DFT results

* amorphous ZrO2: r2SCAN on r2SCAN+rVV10 cells (remark: a learned potential made the glass) static dielectric constant 21.48, electronic dielectric constant 4.61
* amorphous TiSi2O6: r2SCAN on r2SCAN+rVV10 cells (remark: a learned potential made the glass) static dielectric constant 5.70, electronic dielectric constant 2.70